Computed values

Within PBE, Cu2MnGeS4 (Pmn21) (+3% shear strain between [001] and [100]) (remark: doubtful: the gap is so narrow that the bands may be inverted) is found to have a m_e* of 1.40 m_e.

cubic perovskite KNiF3 (Pm-3m) (-2.4% uniaxial strain along [110]) was studied in PBE (remark: doubtful), where its m_e* equals 2.32 m_e.

Ca2PbCl6 (No. 164) was studied in PBEsol, where its m_e* equals 0.84 m_e.

Within WC, an isolated sheet of ZrSnS4 (+0.5% biaxial strain in its plane) (remark: doubtful: the gap is so narrow that the bands may be inverted) is found to have a m_e* of 0.38 m_e.

Zn2SnGeO6 (R3) was studied in PBEsol, where its m_e* equals 0.19 m_e.

Within LDA, Mg2Cd3Zn3O8 (No. 156) (-2.4% uniaxial strain along [0001]) is found to have a m_e* of 0.14 m_e.

La2NiSiO6 (P-1) was studied in PW91 (remark: doubtful), where its m_e* equals 2.36 m_e.

cubic perovskite CaSnO3 (No. 221) (at 1.5 GPa) was studied in PBEsol, where its m_e* equals 0.23 m_e.

YTaBr7Cl (No. 1) (-2.4% biaxial strain in the (100) plane) was studied in LDA, where its m_e* equals 1.57 m_e.

Within PBEsol, CdSnSi2O6 (No. 15) (+2.4% biaxial strain in the (001) plane) is found to have a m_e* of 1.81 m_e.

Within PBE, Cu2AlGaS4 (No. 82) (-3% biaxial strain in the (001) plane) is found to have a m_e* of 0.18 m_e.

K2SeBr6 (No. 225) (+2.25% biaxial strain in the (001) plane) was studied in PBEsol, where its m_e* equals 0.32 m_e.

Within PBEsol, Ge2SbScTe5 (No. 156) (remark: doubtful) is found to have a m_e* of 0.25 m_e.

Within PBE+D3(BJ), Cs4MgAs2Cl12 (No. 166) (remark: doubtful) is found to have a m_e* of 0.55 m_e.

ScIn2AlO6 (No. 8) (+2% biaxial strain in the (010) plane, other dimensions held) was studied in LDA, where its m_e* equals 0.31 m_e.

Pd3Nb2Se8 (Pbam) was studied in r²SCAN (remark: doubtful), where its m_e* equals 0.60 m_e.

Within PBEsol, Mg3F2Br4 (I4/mmm) (+2.4% biaxial strain in the (001) plane) is found to have a m_e* of 0.37 m_e.

WSe3 (No. 61) was studied in PBE, where its m_e* equals 0.70 m_e.

Within r²SCAN, Ge4SSe2Te (Pm) (-2% biaxial strain in the (001) plane) is found to have a m_e* of 0.24 m_e.

ZrTi3O8 (Cm) (at 20 GPa) was studied in GFN1-xTB (tight binding) (remark: doubtful), where its m_e* equals 1.72 m_e.

Within LDA, Se3Cl2 (P21/c) (-1.2% uniaxial strain along [100]) (remark: doubtful) is found to have a m_e* of 1.03 m_e.

La2Ti2O7 (Cmc21) (-2.25% biaxial strain in the (001) plane, other dimensions held) was studied in PBE, where its m_e* equals 1.69 m_e.

Within mBJ, GeSi2O6 (No. 21) is found to have a m_e* of 0.64 m_e.

Within r²SCAN, Ga2Al2BP5 (No. 160) (-4.5% uniaxial strain along [11-20], other dimensions held) (remark: doubtful) is found to have a m_e* of 0.40 m_e.